Computed values

Crystal & Space group & Case & Functional & Remark & Result \\
\hline
monoclinic HfO2 & P21/c & interstitial Rh, in its lowest form at each charge & DD-r2SCAN & not checked against measurements & defect relaxation volume in charge state +2 at E$_{F}$ = E$_{VBM}$ 8.5 Å3; relaxation volume of the defect with charge +2, electron chemical potential at the CBM 11.0 Å3 \\
gaseous La(iPr-fmd)3 & - & name: tris(N,N'-diisopropylformamidinato)lanthanum & B2GP-PLYP-D3(BJ)//ωB97X-D3(BJ) & not checked against measurements & first vertical ionization energy 7.25 eV; adiabatic ionization energy 6.84 eV \\
amorphous Al2SiO5 & - & reaction Si-O + H2 → Si-H + H-O of one molecule with one Si-O bond, at the bond with the lowest transition state found & r2SCAN on r2SCAN+rVV10 geometries & barely checked against measurements; a learned potential made the glass; probably about 0.2 eV too low, to judge by coupled cluster on molecules; the search is unsure in glasses with a metal; the attacked bond doesn't fully break & ΔE‡ relative to the molecule's lowest minimum beside the bond 1.38 eV \\
Ga at the Σ3 symmetric tilt boundary with (112) boundary plane and [1$\bar{1}$0] tilt axis in fcc Al & - & one solute atom per 0.78 nm² & r2SCAN & not checked against measurements & solute segregation energy at the fracture surface, lowest-energy site of both surfaces, relative to a substitutional site in bulk Al (negative means attraction to the surface) -0.45 eV \\
HCOO adsorbed on Rh(111) precovered with 2.5 Me-amd per nm² & - & 1.57 nm² cell, Me-amd: N,N'-dimethylacetamidinate & r2SCAN+rVV10//rev-vdW-DF2 & the same calculation in rev-vdW-DF2 missed its lab check on clean surfaces; the slab's lower magnetic state isn't used & E$_{form}$ (ref. H$_{2}$O(g), CH$_{4}$(g), H$_{2}$(g)) 1.05 eV \\
rutile SnO2 & P42/mnm & Al on Sn's site next to Sb on Sn's site, charge +1, spin 1/2, about C1 symmetry, nucleus: Sn with 6 O at 2.06 to 2.11 Å, 3.67 Å from the atom with the most spin & HSE06 & - & spin density integrated over the atom's Voronoi cell -0.001 electrons \\
ferroelectric Pca2_1 HfO$_{2}$(001) film sandwiched between Pt(111) electrodes under short-circuit conditions & - & 8 cation planes thick, fcc Pt strained to fit the film, abrupt single-domain model, polarization counted from cubic fluorite & PBEsol on r2SCAN+rVV10 geometries & the same calculation in r2SCAN+rVV10 missed its lab check; the electrode is strained by up to 6.2%; an electrode reconstructed; includes any change in the interface's bonding & change in electron Schottky barrier height on polarization reversal (P away from minus toward the electrode) -0.53 eV \\
a-Nb$_{2}$O$_{5}$ & - & reaction Nb-O + HBr → Nb-Br + H-O of one molecule with one Nb-O bond, at one 1.94 Å bond picked as typical, with the attacked Nb bonded to 7 O, and the leaving O to 2 Nb at an angle of 166° to the bond, at the transition state & r2SCAN+rVV10 & a learned potential made the glass; the attacked bond doesn't fully break & imaginary wavenumber ν̃‡ with the spectator glass atoms fixed 420 1/cm; internuclear distance r between the attacked niobium and the leaving oxygen 2.05 Å; Nb–Br distance (attacked atom to the molecule's Br) 2.98 Å; Br–H distance (Br from the molecule, H the transferred atom) 1.45 Å; leaving O–transferred H separation 1.79 Å \\
outward diffusion of F at the Si-terminated tetragonal WSi2(112) surface & - & the most weakly bound atom of an adsorbed layer of 9.7 F atoms/nm² (8 per cell), with the others left on the surface, from its most stable site up to 2.15 Å deep to that on the surface & rev-vdW-DF2 & not checked against measurements; a host atom moved far off its site; metastable, as a structure with a displaced host atom lies lower; a lower minimum on the inner side makes the barrier from there higher; the saddle leads to a state with a displaced host atom; the saddle leads to a state with another adatom moved & attempt frequency ν$_{0}$ (T = 300 °C) 5e+12 s⁻¹ \\
MgZnO$_{2}$ in space group Pmc2₁ doped to 1.3×10²¹ cm⁻³ with Mo on the Mg sublattice (6.25% of sites) & - & ordered alloy, periodic array of neutral dopants, at the undoped r2SCAN lattice, site symmetry 1, no spin-orbit coupling & HSE06 on r2SCAN geometries & this method missed its lab check; another form is close in energy, and other methods may prefer it & ε$_{F}$ − ε$_{v}$ 4.783 eV; blue shift of the absorption edge 0.941 eV; electron optical effective mass 0.511 m₀; unscreened plasma energy ħω_p 1.89 eV \\
zircon-type HfSiO$_{4}$ & - & phosphorus-aluminum pair (P$_{Si}$–Al$_{Si}$), charge +1, spin 1/2, about Cs symmetry, nucleus: Si with 4 O at 1.63 Å, 3.31 Å from the atom with the most spin & PBEsol on HSE06 geometries & - & spin density integrated over the atom's Voronoi cell -0.001 electrons \\
Ru(10$\bar{1}$0) surface carrying 2.2 adsorbed fluorine atoms per nm², with no termination before adsorption & - & 0.92 nm² cell & r2SCAN+rVV10 & from a provisional projection; not fully relaxed; r2SCAN+rVV10's magnetism here may be an artefact & bond-averaged F-Ru ICOHP for added F atoms with Ru coordination number 2 -2.13 eV; mean BO(F–Ru) by ICOBI, added F bonded to 2 Ru 0.25 \\
lone Ge ad-atom on Fe(100) & - & - & transition-state theory on RPBE & the same calculation in r2SCAN+rVV10 missed its lab check on barriers; the prefactor is assumed, and may be tenfold off & exchange rate per path with a surface atom at 25 °C 0.035 s⁻¹; exchange rate per path with a surface atom at 100 °C 23 s⁻¹; exchange rate per path with a surface atom at 250 °C 36000 s⁻¹; exchange rate per path with a surface atom at 400 °C 2.2e+06 s⁻¹ \\
C on Si's site with added H near the interface of pseudomorphic Si0.75Ge0.25 on Si(001) & - & 3.4 Å into the Si0.75Ge0.25 from interface 1 & HISS & one site in one model; the same calculation in HSE06 missed its lab check & thermodynamic charge transition level ε(+1/0) referenced to the Si$_{0.75}$Ge$_{0.25}$ valence band maximum 0.04 eV; thermodynamic charge transition level ε(0/-1) referenced to the Si$_{0.75}$Ge$_{0.25}$ valence band maximum 1.06 eV \\
AlN & - & beryllium-boron pair (Be$_{Al}$–B$_{Al}$), charge 0, spin 1/2, about C1 symmetry, nucleus: N with 1 B at 1.67 Å and 3 Al at 1.93 to 1.94 Å, 2.5 Å from the atom with the most spin & r2SCAN on HSE06 geometries & - & e²Qq/h (¹⁴N) 1.62 MHz; spin density integrated over the atom's Voronoi cell 0.094 electrons \\
amorphous HfO2 on amorphous Al2O3 & - & Al atom (bonded to 5 O at 1.74 to 2.03 Å; 3.1 Å from the defect's centre; 0.9 Å into the amorphous Al2O3 from the interface) at an O vacancy with added H (charge +1; 0.5 Å into the amorphous HfO2 from the interface) in a stack & HSE06 & one small model of the interface; includes a wider rearrangement of the stack; atoms move off their sites & IAO partial charge on Al in the ground state 1.27 e \\